Simulation summary

1. MgHfAu₆ [C2/m]: r2SCAN avg. Bader vol. (Mg) 5.7 Å³, avg. Bader vol. (Hf) 12.7 Å³, avg. Bader vol. (Au) 20.5 Å³
2. Rb₃Li₂PdF₉ [P-3m1]: r2SCAN shifted to the HSE06 gap refractive index perpendicular to the c axis at 589 nm 1.58, refractive index n in the crystallographic c direction at λ = 589 nm 1.60
3. Tl₃Ce₃PaSe₈ [R-3m]: r2SCAN+rVV10 energy above the ground-state hull 34 meV per atom, atomisation energy per atom 4.81 eV/atom, theoretical density 6.42 g/cc, SOC-corrected formation energy -1.536 eV/atom
4. Sc4V2O9 [P-3c1]: r2SCAN+U in-plane (ab) electron effective mass 5.3 m0, electron effective mass along c 11 m0
5. Nb₆Ru₂Al [C2/m]: r2SCAN theoretical energy gap 0.00 eV
6. Y₄RhSe₂ [Cmcm]: r2SCAN+rVV10 plasma frequency 2.27 eV, rms band velocity at the Fermi level 3.10 ×10⁵ m/s, ρλ 31.1 ×10⁻¹⁶ Ω m², lowest plasma frequency ωp 1.59 eV, maximum plasma frequency 3.22 eV, ρ × λ (best axis) 17.0 ×10⁻¹⁶ Ω m²
7. ZrNbAl₂ [Pnma]: r2SCAN G 67.3 GPa, Young modulus 171 GPa, Poisson's ratio σ 0.27, theoretical density 5.37 g/cc, B 122 GPa, universal elastic anisotropy (AU) 0.88
8. Sr3Sn2N2 [I4/mmm]: r2SCAN G 37.0 GPa, Young modulus 90.5 GPa, Poisson's ratio σ 0.22, theoretical density 5.28 g/cc, B 53.4 GPa, universal elastic anisotropy (AU) 0.15